First-principles data

Ag4Co2Ni5 (Cm, monoclinic) by MACE-MPA-0 (machine-learned potential) → bulk modulus 130 GPa
Ag2HgSeSiTe3 (Cm, monoclinic) by PET-MAD-S 1.6+D3(BJ) (machine-learned potential) → bulk modulus 38 GPa